Calculated properties

1. ordered ScTe$_{0.2}$Se$_{0.8}$ (space group Immm): DFT (r2SCAN) elongation of the equilibrium crystal shape 1.03, flatness of the equilibrium crystal habit 1.14, surface area fraction of the dominant form on the equilibrium crystal shape 30 %, average surface energy of the equilibrium crystal shape 0.48 J/m2, E$_f$ of a 5 nm nanoparticle -1.583 eV/atom, particle sphericity from the Wulff construction 0.87
2. Yb-Bi compound YbBi$_2$ (space group Cmcm): r2SCAN+rVV10 elongation of the equilibrium crystal shape 1.04, flatness of the equilibrium crystal habit 1.11, surface area fraction of the dominant form on the equilibrium crystal shape 30 %, average surface energy of the equilibrium crystal shape 0.673 J/m2, E$_f$ of a 5 nm nanoparticle -0.496 eV/atom, particle sphericity from the Wulff construction 0.94
3. V$_3$Mn$_3$Si$_2$ (vanadium manganese silicide) (space group R32): DFT (r2SCAN) elongation of the equilibrium crystal shape 1, flatness of the equilibrium crystal habit 1.02, average surface energy of the equilibrium crystal shape 2.158 J/m2, E$_f$ of a 5 nm nanoparticle -0.207 eV/atom, particle sphericity from the Wulff construction 0.97
4. AuGa (space group Pnma): DFT (r2SCAN) elongation of the equilibrium crystal shape 1.08, flatness of the equilibrium crystal habit 1.139, surface area fraction of the dominant form on the equilibrium crystal shape 36 %, average surface energy of the equilibrium crystal shape 0.82 J/m2, E$_f$ of a 5 nm nanoparticle -0.105 eV/atom, particle sphericity from the Wulff construction 0.95
5. Fe-Al compound Fe$_8$Al$_3$ (space group R$\bar{3}$m): r2SCAN+rVV10 elongation of the equilibrium crystal shape 1, flatness of the equilibrium crystal habit 1, average surface energy of the equilibrium crystal shape 2.474 J/m2, E$_f$ of a 5 nm nanoparticle 0.063 eV/atom, particle sphericity from the Wulff construction 0.96
6. SbTe$_3$ (space group P4/mmm): r2SCAN+rVV10 elongation of the equilibrium crystal shape 1, flatness of the equilibrium crystal habit 1.254, surface area fraction of the dominant form on the equilibrium crystal shape 37 %, average surface energy of the equilibrium crystal shape 0.28 J/m2, E$_f$ of a 5 nm nanoparticle 0.111 eV/atom, particle sphericity from the Wulff construction 0.96
7. Ta$_3$Al$_2$C (tantalum aluminum carbide) (space group P4$_1$32): DFT (r2SCAN) elongation of the equilibrium crystal shape 1, flatness of the equilibrium crystal habit 1, average surface energy of the equilibrium crystal shape 2.59 J/m2, E$_f$ of a 5 nm nanoparticle -0.239 eV/atom, particle sphericity from the Wulff construction 0.98
8. La$_2$O$_4$ (space group C2/m): DFT (r2SCAN) elongation of the equilibrium crystal shape 1.13, flatness of the equilibrium crystal habit 1.013, surface area fraction of the dominant form on the equilibrium crystal shape 57 %, average surface energy of the equilibrium crystal shape 0.77 J/m2, E$_f$ of a 5 nm nanoparticle -3.036 eV/atom, particle sphericity from the Wulff construction 0.85
9. full-Heusler Pd$_2$MgSb: r2SCAN+rVV10 elongation of the equilibrium crystal shape 1, flatness of the equilibrium crystal habit 1, average surface energy of the equilibrium crystal shape 1.028 J/m2, E$_f$ of a 5 nm nanoparticle -0.453 eV/atom, particle sphericity from the Wulff construction 0.93
10. Sr-Au compound Sr$_3$Au$_{11}$ (space group Immm): r2SCAN+rVV10 elongation of the equilibrium crystal shape 1.01, flatness of the equilibrium crystal habit 1.06, surface area fraction of the dominant form on the equilibrium crystal shape 49 %, average surface energy of the equilibrium crystal shape 0.965 J/m2, E$_f$ of a 5 nm nanoparticle -0.360 eV/atom, particle sphericity from the Wulff construction 0.95
11. ScIr2Ga7 (space group I4/mmm): r2SCAN+rVV10 elongation of the equilibrium crystal shape 1, flatness of the equilibrium crystal habit 1.03, surface area fraction of the dominant form on the equilibrium crystal shape 25 %, average surface energy of the equilibrium crystal shape 1.40 J/m2, E$_f$ of a 5 nm nanoparticle -0.314 eV/atom, particle sphericity from the Wulff construction 0.97
12. Fe5IrSi2 (space group P-4m2): DFT (r2SCAN) elongation of the equilibrium crystal shape 1.026, flatness of the equilibrium crystal habit 1, surface area fraction of the dominant form on the equilibrium crystal shape 29 %, average surface energy of the equilibrium crystal shape 2.16 J/m2, E$_f$ of a 5 nm nanoparticle -0.100 eV/atom, particle sphericity from the Wulff construction 0.95
13. Fe$_5$Si (iron silicide) (space group P$\bar{3}$m1): DFT (r2SCAN) elongation of the equilibrium crystal shape 1, flatness of the equilibrium crystal habit 1, average surface energy of the equilibrium crystal shape 2.356 J/m2, E$_f$ of a 5 nm nanoparticle 0.053 eV/atom, particle sphericity from the Wulff construction 0.97
14. Ni$_2$Ta$_9$S$_6$ (nickel tantalum sulfide) (space group P$\bar{6}$2m): r2SCAN+rVV10 elongation of the equilibrium crystal shape 1.41, flatness of the equilibrium crystal habit 1, surface area fraction of the dominant form on the equilibrium crystal shape 57 %, average surface energy of the equilibrium crystal shape 1.703 J/m2, E$_f$ of a 5 nm nanoparticle -0.608 eV/atom, particle sphericity from the Wulff construction 0.93
15. ordered Hf$_{0.5}$Zr$_{1.5}$C (space group P$\bar{3}$m1): DFT (r2SCAN) elongation of the equilibrium crystal shape 1, flatness of the equilibrium crystal habit 1.555, average surface energy of the equilibrium crystal shape 1.90 J/m2, E$_f$ of a 5 nm nanoparticle -0.428 eV/atom
16. Y$_5$Ru$_2$O$_{12}$ (yttrium ruthenium oxide) (space group C2/m): DFT (r2SCAN) elongation of the equilibrium crystal shape 1.17, flatness of the equilibrium crystal habit 1.14, surface area fraction of the dominant form on the equilibrium crystal shape 50 %, average surface energy of the equilibrium crystal shape 1.249 J/m2, E$_f$ of a 5 nm nanoparticle -2.873 eV/atom, particle sphericity from the Wulff construction 0.88